Simulation summary

As2PN5 [Cm, #8], Ge-for-As substitution (Ge_As) (4-fold site), 25% Ge by DFT-r2SCAN => lattice constant a 14.68 Å, b-axis length 2.790 Å, c-axis length 4.589 Å, average distance from the impurity site to the 4 nearest atoms 1.806 Å, relative variation of the volume per atom -0.366 %
CuPt-ordered GaAlAs2, (11-20) surface, 6.0 Å film by DFT-PBEsol => IP 5.2 eV
B20 manganese silicide [P213, #198], (001) surface, 8.9 Å film by DFT (LDA) (remark: doubtful: it includes the strain energy of another functional's geometry) => surface energy per unit area 2.8 J m⁻²
zinc-blende cadmium(II) selenide [F-43m, #216] by PET-OMAD-S (machine-learned potential) => bulk modulus K 51 GPa; vs lab value: CdSe (P63mc): bulk modulus = 53 GPa